Simulation summary

With r2SCAN with half a core hole, we obtain for an O atom (of a hydroxyl; neighbours In at 2.10 Å (which has 5 O), In at 2.27 Å (6 O); H at 0.981 Å; 0.98 Å from the defect) at interstitial H (charge +1; as a hydroxyl; nearest metals In at 2.6 Å, In at 2.6 Å, In at 2.6 Å, In at 2.7 Å and In at 2.8 Å) in In2O3 (amorphous) (broadening width 1 eV, energies corrected to reproduce the experimental peak in ZnO) (remark: such values missed their lab check; a learned potential made the glass) an O K-edge XANES onset energy at σ = 0.25 Mb of 532.55 eV, a centroid energy of the O K-edge absorption spectrum between 528 and 548 eV of 540.11 eV, an O K-edge NEXAFS peak position (1st of 4) of 534.3 eV, an O K-edge absorption peak energy (2nd of 4 peaks) of 539.4 eV, an E_peak (O K-edge absorption, peak 3 of 4) of 542.3 eV and an energy position of peak 4 of 4 in the O K-edge X-ray absorption near-edge structure of 546.5 eV.
Calculations on an O atom (neighbours Zn at 1.87 Å (which has 4 O), Ga at 1.87 Å (3 O), Zn at 1.91 Å (4 O); 2.42 Å from the defect) at an O vacancy (charge 0; the missing O was bonded to 1 Ga and 3 Zn; nearest metals Ga at 1.5 Å, Zn at 1.6 Å, Zn at 2.7 Å, Zn at 2.8 Å and Zn at 3.1 Å) in amorphous Ga-Zn oxide (Ga:Zn = 1:5) (1 eV broadening, energy scale calibrated to ZnO's measured peak) with LAK with a full core hole on r2SCAN geometries (remark: such values missed their lab check; a learned potential made the glass) yield an O K-edge XANES onset energy at σ = 0.25 Mb of 531.80 eV, a centroid energy of the O K-edge absorption spectrum between 528 and 548 eV of 538.88 eV, an O K-edge NEXAFS peak position (1st of 2) of 536.2 eV and an O K-edge absorption peak energy (2nd of 2 peaks) of 545.6 eV.
Calculations on the mean spectrum of 8 random O atoms in amorphous In-Ga-Zn oxide (In:Ga:Zn = 3:2:1) (defect-free, quenched sample 6, 1 eV broadening, energy scale calibrated to ZnO's measured peak) with LAK with a full core hole on r2SCAN geometries (remark: such values missed their lab check; a learned potential made the glass) yield an O K-edge XANES onset energy at σ = 0.25 Mb of 531.62 eV, a centroid energy of the O K-edge absorption spectrum between 528 and 548 eV of 538.46 eV, an O K-edge NEXAFS peak position (1st of 2) of 533.5 eV and an O K-edge absorption peak energy (2nd of 2 peaks) of 540.0 eV.
Calculations on an O atom (neighbours Zn at 1.87 Å (which has 4 O), Ga at 1.93 Å (5 O), In at 2.09 Å (5 O)) in non-crystalline InGaZnO4 formed by cooling at 3 kelvin per picosecond (pristine, quenched model 5, 1 eV broadening, energies calibrated against the measured ZnO peak) with LAK with a full core hole on r2SCAN geometries (remark: such values missed their lab check; a learned potential made the glass) yield an O K-edge XANES onset energy at σ = 0.25 Mb of 531.19 eV, a centroid energy of the O K-edge absorption spectrum between 528 and 548 eV of 538.82 eV, an O K-edge NEXAFS peak position (1st of 4) of 534.6 eV, an O K-edge absorption peak energy (2nd of 4 peaks) of 539.5 eV, an E_peak (O K-edge absorption, peak 3 of 4) of 544.1 eV and an energy position of peak 4 of 4 in the O K-edge X-ray absorption near-edge structure of 546.2 eV.
Calculations on an O atom (of a hydroxyl; neighbours In at 2.26 Å (which has 6 O), In at 2.30 Å (5 O), In at 2.33 Å (6 O); H at 1.007 Å; 1.01 Å from the defect) at interstitial H (charge +1; as a hydroxyl; nearest metals In at 2.6 Å, In at 2.7 Å, In at 2.8 Å, In at 2.9 Å and In at 3.0 Å) in amorphous ternary oxide containing indium and zinc in a mole ratio of 5 to 1 (broadening width 1 eV, energies corrected to reproduce the experimental peak in ZnO) with r2SCAN with a full core hole (remark: such values missed their lab check; a learned potential made the glass) yield an O K-edge XANES onset energy at σ = 0.25 Mb of 532.69 eV, a centroid energy of the O K-edge absorption spectrum between 528 and 548 eV of 539.24 eV, an O K-edge NEXAFS peak position (1st of 3) of 534.3 eV, an O K-edge absorption peak energy (2nd of 3 peaks) of 539.0 eV and an E_peak (O K-edge absorption, peak 3 of 3) of 545.0 eV.
Calculations on an O atom (neighbours Ga at 1.83 Å (which has 4 O), Ga at 1.92 Å (5 O), In at 2.40 Å (6 O)) in non-crystalline In–Ga–Zn oxide with [In]:[Ga]:[Zn] = 2:3:1 (pristine, quenched model 4, 1 eV broadening, energies calibrated against the measured ZnO peak) with LAK with a full core hole on r2SCAN geometries (remark: such values missed their lab check; a learned potential made the glass) yield an O K-edge XANES onset energy at σ = 0.25 Mb of 532.05 eV, a centroid energy of the O K-edge absorption spectrum between 528 and 548 eV of 538.55 eV, an O K-edge NEXAFS peak position (1st of 4) of 534.0 eV, an O K-edge absorption peak energy (2nd of 4 peaks) of 536.6 eV, an E_peak (O K-edge absorption, peak 3 of 4) of 540.6 eV and an energy position of peak 4 of 4 in the O K-edge X-ray absorption near-edge structure of 545.8 eV.
With r2SCAN with a full core hole, we obtain for an O atom (neighbours Ga at 1.84 Å (which has 4 O), Ga at 1.84 Å (4 O), In at 2.16 Å (6 O); 3.86 Å from the defect) at an O vacancy (charge 0; the missing O was bonded to 1 In and 2 Ga; nearest metals Ga at 1.4 Å, In at 1.9 Å, Ga at 2.2 Å, In at 3.6 Å and Ga at 3.7 Å) in amorphous ternary oxide containing indium and gallium in a mole ratio of 1 to 1 (broadening width 1 eV, energies corrected to reproduce the experimental peak in ZnO) (remark: such values missed their lab check; a learned potential made the glass) an O K-edge XANES onset energy at σ = 0.25 Mb of 532.24 eV, a centroid energy of the O K-edge absorption spectrum between 528 and 548 eV of 539.06 eV, an O K-edge NEXAFS peak position (1st of 4) of 533.8 eV, an O K-edge absorption peak energy (2nd of 4 peaks) of 537.6 eV, an E_peak (O K-edge absorption, peak 3 of 4) of 542.0 eV and an energy position of peak 4 of 4 in the O K-edge X-ray absorption near-edge structure of 546.3 eV.
Calculations on an O atom (neighbours Ga at 1.83 Å (which has 4 O), Ga at 1.96 Å (6 O), In at 2.16 Å (6 O)) in amorphous In-Ga oxide (In:Ga = 2:1) (defect-free, quenched sample 2, 1 eV broadening, energy scale calibrated to ZnO's measured peak) with LAK with a full core hole on r2SCAN geometries (remark: such values missed their lab check; a learned potential made the glass) yield an O K-edge XANES onset energy at σ = 0.25 Mb of 532.46 eV, a centroid energy of the O K-edge absorption spectrum between 528 and 548 eV of 538.51 eV, an O K-edge NEXAFS peak position (1st of 3) of 535.0 eV, an O K-edge absorption peak energy (2nd of 3 peaks) of 539.3 eV and an E_peak (O K-edge absorption, peak 3 of 3) of 541.3 eV.
With r2SCAN with half a core hole, we obtain for an O atom (of a hydroxyl; neighbours Ga at 2.08 Å (which has 5 O), In at 2.18 Å (5 O), In at 2.38 Å (6 O); H at 0.989 Å; 0.99 Å from the defect) at interstitial H (charge +1; as a hydroxyl; nearest metals Ga at 2.4 Å, Zn at 2.5 Å, In at 2.6 Å, In at 2.8 Å and Zn at 3.4 Å) in non-crystalline In–Ga–Zn oxide with [In]:[Ga]:[Zn] = 1:4:1 (broadening width 1 eV, energies corrected to reproduce the experimental peak in ZnO) (remark: such values missed their lab check; a learned potential made the glass) an O K-edge XANES onset energy at σ = 0.25 Mb of 533.67 eV, a centroid energy of the O K-edge absorption spectrum between 528 and 548 eV of 540.00 eV and a photon energy at the only peak of the oxygen K-edge X-ray absorption spectrum of 540.2 eV.
With r2SCAN with half a core hole, we obtain for an O atom (neighbours In at 2.07 Å (which has 6 O), In at 2.08 Å (6 O), In at 2.09 Å (6 O)) in non-crystalline In–Ga–Zn oxide with [In]:[Ga]:[Zn] = 10:1:1 (pristine, quenched model 6, 1 eV broadening, energies calibrated against the measured ZnO peak) (remark: such values missed their lab check; a learned potential made the glass) an O K-edge XANES onset energy at σ = 0.25 Mb of 531.58 eV, a centroid energy of the O K-edge absorption spectrum between 528 and 548 eV of 538.32 eV, an O K-edge NEXAFS peak position (1st of 3) of 533.9 eV, an O K-edge absorption peak energy (2nd of 3 peaks) of 538.0 eV and an E_peak (O K-edge absorption, peak 3 of 3) of 546.2 eV.
Calculations on an O atom (neighbours Zn at 2.00 Å (which has 4 O), In at 2.05 Å (5 O), In at 2.13 Å (6 O), Zn at 2.18 Å (5 O)) in non-crystalline In–Ga–Zn oxide with [In]:[Ga]:[Zn] = 2:1:3 (pristine, quenched model 6, 1 eV broadening, energies calibrated against the measured ZnO peak) with LAK with a full core hole on r2SCAN geometries (remark: such values missed their lab check; a learned potential made the glass) yield an O K-edge XANES onset energy at σ = 0.25 Mb of 532.00 eV, a centroid energy of the O K-edge absorption spectrum between 528 and 548 eV of 538.25 eV, an O K-edge NEXAFS peak position (1st of 2) of 534.2 eV and an O K-edge absorption peak energy (2nd of 2 peaks) of 538.3 eV.
Calculations on an O atom (neighbours Zn at 1.98 Å (which has 4 O), Zn at 1.98 Å (4 O), In at 2.07 Å (5 O), Zn at 2.14 Å (5 O)) in amorphous ternary oxide containing indium and zinc in a mole ratio of 1 to 3 (pristine, quenched model 4, 1 eV broadening, energies calibrated against the measured ZnO peak) with r2SCAN with a full core hole (remark: such values missed their lab check; a learned potential made the glass) yield an O K-edge XANES onset energy at σ = 0.25 Mb of 531.79 eV, a centroid energy of the O K-edge absorption spectrum between 528 and 548 eV of 538.57 eV, an O K-edge NEXAFS peak position (1st of 2) of 535.2 eV and an O K-edge absorption peak energy (2nd of 2 peaks) of 537.4 eV.